First-principles data

With r2SCAN+D3(BJ), we obtain for a sheet of SnSe5 (C2/m) (2 layers) an ionization potential of 5.98 eV.

With HSE06, we obtain for the (100) face of As2Ba4O (I4mm) (thickness t = 12.6 Å) a CBM depth below vacuum of 2.10 eV.

With r2SCAN, we obtain for a bromine substitutional on selenium (Br_Se) (next to 4 Cd) in Cd7HgS6Se2 (P3m1) (1 in every 6 substituted) (remark: doubtful) a calculated width of the largest electronic gap close to E_F of 0.401 eV.

With PBEsol, we obtain for PtRh7 (Immm) a volume of 13.7 Å^3/atom.

With PBEsol, we obtain for neutral antisite carbon on the nitrogen sublattice (C_N) in CN2Ni (Cmcm) (cell size N_atoms = 32) (remark: doubtful: the moment doesn't fit the electron count, so bands are partly filled on this k-mesh) a net spin magnetization integrated over the cell of 0.593 μ_B and a highest spin moment of any atom of 1.047 μ_B.

Calculations on Ag substituting for Cu in Ti2FePt2CuAl2 (P-4m2) (1 in 4) with MACE-MPA-0 (machine-learned potential) yield a substitutional energy of 0.63 eV.

Calculations on AlMn2Si (P4/mmm) with PET-OMat-S (machine-learned potential) yield a G_VRH of 76.77 GPa, a Young's modulus (Voigt–Reuss–Hill average) of 199.5 GPa, an elastic constant C11 of 220.2 GPa, an elastic constant C12 of 148.2 GPa, an elastic constant C13 of 125.0 GPa and an elastic constant C33 of 256.8 GPa.

Calculations on the (110) face of CaCuLaNi (Amm2) (thickness t = 5.7 Å) with LDA (remark: doubtful: it includes the strain energy of another functional's geometry) yield a specific surface energy of 0.78 J m⁻².

Calculations on a neutral vacant sulfur site (Va_S) in AsS (C2/m) (cell size N_atoms = 36) with rVV10 yield a mean outward relaxation of the nearest neighbours around the defect of -0.163 Å and a largest displacement of a host atom of 0.169 Å.

With r2SCAN, we obtain for Au2Ba3CaCl2O4 (Pm) a heat of formation of -2.29 eV/atom.

Calculations on Gd substituting for Ba in cubic BaZrO3 (Pm-3m) (25% Gd) with PBEsol yield a unit-cell parameter a of 4.143 Å, an average nearest-neighbor distance at the 12-coordinate dopant site of 2.815 Å and a relative change in volume per atom of -2.685 %.

With r2SCAN, we obtain for the (110) face of IrMgSc2 (P4/mmm) (thickness t = 17.6 Å) an E_vac − E_F of 3.51 eV.

Calculations on Pb3SeSn2Te4 (Imm2) with HSE06 yield a unit-cell parameter a of 4.504 Å, a unit cell dimension b of 6.390 Å, a cell length c of 22.81 Å, a crystal density of 7.325 g/cm^3, a mean nearest-neighbour (NN) spacing of 3.081 Å and a minimum nearest-neighbour distance of 2.997 Å.

With HSE06, we obtain for Al2SbBi (I-42d) a heat of formation of -0.16 eV/atom.

With HSE06, we obtain for a lead substitutional on bismuth (Pb_Bi) (site 2 of 2) in Bi2HfO6Sr (R3) (1 in every 6 substituted) a calculated width of the largest electronic gap close to E_F of 2.720 eV, a calculated energy of the lowest unoccupied state relative to the highest occupied state of 0.718 eV, a net spin magnetization integrated over the cell of 1 μ_B and a highest spin moment of any atom of 0.166 μ_B.

Calculations on BaLiP (P-6m2) with HSE06+SOC yield a calculated width of the largest electronic gap close to E_F of 1.464 eV and a calculated energy of the lowest unoccupied state relative to the highest occupied state of 1.464 eV.

Calculations on a lanthanum substitutional on strontium (La_Sr) in Ge4IrPt3Sr2 (C222) (1 in every 6 substituted) with HSE06 yield a density of states within about 0.4 eV of the Fermi energy of 0.324 states/eV per atom.

With PBEsol, we obtain for Ba2F6Pb (Immm) (remark: without LO-TO splitting) a top zone-centre optical mode of 308 1/cm.

Calculations on an arsenic substitutional on antimony (As_Sb) in ordered In0.25Al0.75Sb (I-42m) (dopant: As, 25%) with HSE06 yield a unit-cell parameter a of 6.142 Å, a cell length c of 12.25 Å, an average nearest-neighbor distance at the 4-coordinate dopant site of 2.537 Å and a relative change in volume per atom of -5.724 %.

With PBEsol+SOC, we obtain for a hafnium substitutional on magnesium (Hf_Mg) in wurtzite MgTe (1 in every 18 substituted) (remark: doubtful: the moment doesn't fit the electron count, so bands are partly filled on this k-mesh) a net spin magnetization integrated over the cell of 1.879 μ_B, a highest spin moment of any atom of 0.968 μ_B and a largest magnitude of the atomic orbital moment μ_L of 0.314 μ_B.

With r2SCAN, we obtain for a gallium substitutional on magnesium (Ga_Mg) in MgS4SeZn4 (Imm2) (1 in every 5 substituted) a substitutional energy of 3.17 eV.

Calculations on NiI3 (P321) with r2SCAN (remark: doubtful: it includes the strain energy of another functional's geometry) yield a heat of formation of -0.14 eV/atom.

With PBEsol, we obtain for CoCuGa8Rh6 (I4/mmm) a net spin moment of 0.03 μB/atom.

Calculations on the (100) face of Ge2Si2Ti5W (Cmmm) (thickness t = 7.1 Å) with r2SCAN+SOC yield an E_vac − E_F of 3.90 eV.